Computed values

Compound, Space group, System, Method, Remark, Result
ZrTiNbN3, "Imm2, orthorhombic", "uniaxial ε_[100] = -2.25%, ε⊥ = 0", PET-OMAD-S (machine-learned potential), -, "E(ε) − E(0) 7.191 meV per atom; σ (uniaxial, tension positive) -10.05 GPa"
LaGaO3, "Imma, orthorhombic", (010) in-plane biaxial strain of +1.5%, r2SCAN+D4, -, E(ε) − E(0) 5.376 meV per atom; mean in-plane stress (negative in compression) 4.823 GPa
In2GaAlO6, "R3, rhombohedral", (0001) in-plane biaxial strain of -1.6%, GGA-PBE, -, E(ε) − E(0) 7.311 meV per atom; mean in-plane stress (negative in compression) -6.325 GPa
HfZr5N6, P-6m2, +0.75% shear strain between [0001] and [1-100], PET-OMat-S (machine-learned potential), -, E(ε) − E(0) 0.246 meV per atom; shear stress σs 0.812 GPa
alpha-quartz BeF2, -, "(0001) in-plane biaxial strain of +1.5%, no out-of-plane cell relaxation", GGA-PBEsol, -, E(ε) − E(0) -0.126 meV per atom; mean in-plane stress (negative in compression) 0.683 GPa
Na6SbBi, "P-6m2, hexagonal", uniaxial strain ε = +1% along [0001], GGA-PBEsol, -, "E(ε) − E(0) 0.252 meV per atom; σ (uniaxial, tension positive) 0.422 GPa"
Sb2Se2Te, "R-3m, rhombohedral", (0001) in-plane biaxial strain of +1%, PET-OMat-S+D3(BJ) (machine-learned potential), -, E(ε) − E(0) 1.150 meV per atom; mean in-plane stress (negative in compression) 0.603 GPa
Pd4Au3Ag2Sn3, "P-3m1, trigonal", (11-20) in-plane biaxial strain of +1.2%, PET-OMat-S (machine-learned potential), -, E(ε) − E(0) 1.906 meV per atom; mean in-plane stress (negative in compression) 1.343 GPa
HfTiSi2, P21/m, +0.8% biaxial strain in the (001) plane, CHGNet 0.3.0 (machine-learned potential), -, E(ε) − E(0) 1.000 meV per atom; mean in-plane stress (negative in compression) 1.089 GPa
In5P4As, "I-4m2, tetragonal", (001) in-plane biaxial strain of +1.5%, GGA-PBE, -, E(ε) − E(0) 2.949 meV per atom; mean in-plane stress (negative in compression) 1.159 GPa
SnO2, I4/m, -0.8% uniaxial strain along [001], vdW-DF-cx, -, "E(ε) − E(0) 0.734 meV per atom; σ (uniaxial, tension positive) -1.884 GPa"
GaAlN2, "P3m1, trigonal", "(0001) in-plane biaxial strain of +1%, no out-of-plane cell relaxation", GGA-PBE, doubtful: it includes the strain energy of another functional's geometry, E(ε) − E(0) -4.471 meV per atom
Ga4As3Sb, "R3m, rhombohedral", (0001) in-plane biaxial strain of -1.6%, LDA, -, E(ε) − E(0) 5.819 meV per atom; mean in-plane stress (negative in compression) -2.532 GPa
CsKH6SnO6, R3, "+3% biaxial strain in the (0001) plane, other dimensions held", GGA-PBE, -, E(ε) − E(0) 2.179 meV per atom; mean in-plane stress (negative in compression) 1.278 GPa
Mg7Li, P-6m2, -0.5% biaxial strain in the (0001) plane, PET-MAD-S 1.6 (machine-learned potential), -, E(ε) − E(0) 0.314 meV per atom; mean in-plane stress (negative in compression) -0.452 GPa
CdAs2, I4122, +1% biaxial strain in the (001) plane, PBEsol+D3(BJ), -, E(ε) − E(0) 0.833 meV per atom; mean in-plane stress (negative in compression) 0.622 GPa